Calculated properties

tetragonal TaIrAl2 in I-4m2, No. 119, -1.2% axial strain in the [110] direction | revTPSS (remark: doubtful: it includes the strain energy of another functional's geometry) | energy relative to the unstrained structure: 1.844 meV/atom
chalcopyrite ZnGeAs2 in I-42d, No. 122, +3% equibiaxial strain in (001) | DFT (PBEsol) | energy relative to the unstrained structure: 11.96 meV/atom | mean in-plane normal stress in the tension-positive convention: 2.807 GPa
GaAlNP in Pmm2, +1% biaxial strain in the (001) plane | DFT (LDA) | energy relative to the unstrained structure: 1.571 meV/atom | mean in-plane normal stress in the tension-positive convention: 1.718 GPa
monoclinic MgCu2TiO4 in C2/m, No. 12, +3% equibiaxial strain in (100) | DFT (PBE) | energy relative to the unstrained structure: 12.17 meV/atom | mean in-plane normal stress in the tension-positive convention: 5.513 GPa
orthorhombic Al7PAs6 in Imm2, No. 44, -0.5% equibiaxial strain in (001) | PET-OMat-S (machine-learned potential) | energy relative to the unstrained structure: 0.392 meV/atom | mean in-plane normal stress in the tension-positive convention: -0.550 GPa
trigonal SnSiC2 in P3m1, No. 156, +1.2% equibiaxial strain in (0001) | MACE-MPA-0 (machine-learned potential) | energy relative to the unstrained structure: 3.977 meV/atom | mean in-plane normal stress in the tension-positive convention: 3.886 GPa
rhombohedral MgZnO2 in R-3m, No. 166, -1.5% equibiaxial strain in (0001) | DFT (LDA) | energy relative to the unstrained structure: 5.246 meV/atom | mean in-plane normal stress in the tension-positive convention: -6.133 GPa
tetragonal KNaMgF4 in I4mm, No. 107, -3.6% equibiaxial strain in (001) | SevenNet-l3i5 (machine-learned potential) | energy relative to the unstrained structure: 13.53 meV/atom | mean in-plane normal stress in the tension-positive convention: -4.543 GPa
tetragonal HfZr2N3 in I4/mmm, No. 139, +2% equibiaxial strain in (100) | DFT (PBEsol) | energy relative to the unstrained structure: 14.75 meV/atom | mean in-plane normal stress in the tension-positive convention: 10.01 GPa
tetragonal perovskite BaTiO3, -1% equibiaxial strain in (100) | MACE-MPA-0 (machine-learned potential) | energy relative to the unstrained structure: 1.567 meV/atom | mean in-plane normal stress in the tension-positive convention: -1.937 GPa
triclinic BiSbAs2O10 in P-1, No. 2, +2% biaxial strain parallel to (100), zero out-of-plane strain | WC | energy relative to the unstrained structure: 4.787 meV/atom | mean in-plane normal stress in the tension-positive convention: 2.578 GPa
orthorhombic W5Mo in Cmmm, No. 65, -2% axial strain in the [100] direction | PET-OMat-S (machine-learned potential) | energy relative to the unstrained structure: 7.919 meV/atom | uniaxial stress (+ tensile, − compressive): -7.889 GPa
trigonal HgZnSTe in P3m1, No. 156, +0.75% equibiaxial strain in (0001) | revPBE | energy relative to the unstrained structure: 0.936 meV/atom | mean in-plane normal stress in the tension-positive convention: 0.681 GPa
orthorhombic MoWO6 in Amm2, No. 38, -1.6% equibiaxial strain in (001) | DFT (PBE) | energy relative to the unstrained structure: 6.161 meV/atom | mean in-plane normal stress in the tension-positive convention: -4.245 GPa
monoclinic HfO2 in P21/c, No. 14, -4.5% equibiaxial strain in (010) | PET-MAD-S 1.6 (machine-learned potential) | energy relative to the unstrained structure: 39.60 meV/atom | mean in-plane normal stress in the tension-positive convention: -12.98 GPa
trigonal ZrTiS2Se2 in P3m1, No. 156, -2% equibiaxial strain in (0001) | optB88-vdW | energy relative to the unstrained structure: 7.417 meV/atom | mean in-plane normal stress in the tension-positive convention: -2.665 GPa
Sn2ZrPtS4Se4, sheet, +1.5% uniaxial strain in its plane, at right angles to a shortest lattice vector | DFT (r2SCAN) | energy relative to the unstrained structure: 1.937 meV/atom | uniaxial membrane stress (negative in compression): 1.032 N/m
FeCo4Ni in P3m1, -0.5% biaxial strain in the (0001) plane | EAM (force field) | energy relative to the unstrained structure: 0.471 meV/atom | mean in-plane normal stress in the tension-positive convention: -1.741 GPa
rock-salt LaP, -3% equibiaxial strain in (001) | PET-OMAD-S (machine-learned potential) | energy relative to the unstrained structure: 30.69 meV/atom | mean in-plane normal stress in the tension-positive convention: -6.685 GPa
trigonal W4Se5Te3 in P3m1, No. 156, +1.5% equibiaxial strain in (0001) | PET-MAD-S 1.6+D3(BJ) (machine-learned potential) | energy relative to the unstrained structure: 5.403 meV/atom | mean in-plane normal stress in the tension-positive convention: 2.512 GPa
tetragonal Sr2AlNbO6 in P4/mmm, No. 123, +1.5% strain along the [100] axis, no transverse cell relaxation | DFT (r2SCAN) | energy relative to the unstrained structure: 2.678 meV/atom | uniaxial stress (+ tensile, − compressive): 5.043 GPa
tetragonal Ba2TiSnO6 in P4/mmm, No. 123, +3% equibiaxial strain in (001) | rigid-ion Morse (force field) | energy relative to the unstrained structure: 17.50 meV/atom | mean in-plane normal stress in the tension-positive convention: 6.614 GPa
monoclinic TaW6 in C2/m, No. 12, -1.2% equibiaxial strain in (001) | DFT (PBEsol) | energy relative to the unstrained structure: 8.131 meV/atom | mean in-plane normal stress in the tension-positive convention: -6.926 GPa
monoclinic In3GaP4 in Cm, No. 8, +1% strain along the [001] axis, no transverse cell relaxation | DFT (r2SCAN) | energy relative to the unstrained structure: 0.915 meV/atom | uniaxial stress (+ tensile, − compressive): 1.253 GPa
trigonal TiO2 in P3121, No. 152, +1.6% strain along the [1-100] axis, no transverse cell relaxation | DFT (PBEsol) | energy relative to the unstrained structure: 1.200 meV/atom | uniaxial stress (+ tensile, − compressive): 1.567 GPa
monoclinic Ga3AlO6 in Cm, No. 8, +3% strain along the [001] axis, no transverse cell relaxation | CHGNet 0.3.0 (machine-learned potential) | energy relative to the unstrained structure: 7.271 meV/atom | uniaxial stress (+ tensile, − compressive): 7.103 GPa
WHfSi2O8 in Imm2, +1% biaxial strain in the (001) plane | PET-OMat-S (machine-learned potential) | energy relative to the unstrained structure: 2.386 meV/atom | mean in-plane normal stress in the tension-positive convention: 3.637 GPa
monoclinic CuGaW2O8 in P2, No. 3, +1% equibiaxial strain in (010) | PET-OMat-S+D3(BJ) (machine-learned potential) | energy relative to the unstrained structure: 1.779 meV/atom | mean in-plane normal stress in the tension-positive convention: 2.571 GPa
monoclinic Rb4NCl in C2/m, No. 12, -3.6% biaxial strain parallel to (001), zero out-of-plane strain | PET-OMat-S (machine-learned potential) (remark: doubtful: it relaxed to a cell whose proportions differ from the given one's by over 8%) | energy relative to the unstrained structure: 2.656 meV/atom | mean in-plane normal stress in the tension-positive convention: -0.219 GPa
Bi3Sb3SeS2Te6, 2D slab, biaxial strain ε∥ = -0.8% | DFT (LDA) | energy relative to the unstrained structure: 1.049 meV/atom | average in-plane stress σ2D (+ tensile, − compressive): -0.679 N/m
Bi3SbSe3Te3 in R3m, +4.5% shear strain between [11-20] and [1-100] | PBE+D3(BJ) | energy relative to the unstrained structure: 5.800 meV/atom | σ_shear: 1.358 GPa
Ti3C2Si MAX phase, -1.6% equibiaxial strain in (0001) | CHGNet 0.3.0 (machine-learned potential) | energy relative to the unstrained structure: 4.246 meV/atom | mean in-plane normal stress in the tension-positive convention: -3.659 GPa